Simulation summary

We ran DFT-r2SCAN on SnPt2Ba5 in #140 and found that its field gradient Vzz (Pt) is -17.6 ×10²¹ V/m², its field gradient's asymmetry (Pt) is 0.15, its field gradient Vzz (Sn) is -2.16 ×10²¹ V/m² and its field gradient's asymmetry (Sn) is 0.00.
We ran DFT-r2SCAN on ThHg2 in P63/mmc and found that its field gradient Vzz (Th) is -3.34 ×10²¹ V/m², its quadrupole coupling size (Th) is 251 MHz, its highest NQR line (Th) is 75.3 MHz, its field gradient Vzz (Hg) is 10.7 ×10²¹ V/m² and its field gradient's asymmetry (Hg) is 0.00.
When La2Ir3AuGe4 in P-4m2 is calculated with DFT-r2SCAN, the field gradient Vzz (Au) is 10.7 ×10²¹ V/m² and the field gradient's asymmetry (Au) is 0.00.
When AuLa4 in #139 is calculated with DFT-r2SCAN, the field gradient Vzz (Au) is -13.2 ×10²¹ V/m², the field gradient's asymmetry (Au) is 0.00, the quadrupole coupling size (Au) is 175 MHz and the highest NQR line (Au) is 87.4 MHz.
When ZnIr2Y3 in #123 is calculated with DFT-r2SCAN, the field gradient Vzz (Ir) is -4.63 ×10²¹ V/m², the field gradient's asymmetry (Ir) is 0.00, the quadrupole coupling size (Ir) is 91.4 MHz and the highest NQR line (Ir) is 45.7 MHz.
We ran DFT-r2SCAN on Pd12Pt5Au in C2/m and found that its field gradient Vzz (Au) is 0.76 ×10²¹ V/m², its field gradient's asymmetry (Au) is 0.25, its quadrupole coupling size (Au) is 10.0 MHz and its highest NQR line (Au) is 5.07 MHz.
When AuYLa in #129 is calculated with DFT-r2SCAN, the field gradient Vzz (Au) is 13.6 ×10²¹ V/m², the field gradient's asymmetry (Au) is 0.00, the quadrupole coupling size (Au) is 180 MHz and the highest NQR line (Au) is 89.9 MHz.
When In3AuIr2Y3 in #189 is calculated with DFT-r2SCAN, the field gradient Vzz (Ir) is 34.1 ×10²¹ V/m², the field gradient's asymmetry (Ir) is 0.00, the quadrupole coupling size (Ir) is 674 MHz and the highest NQR line (Ir) is 337 MHz.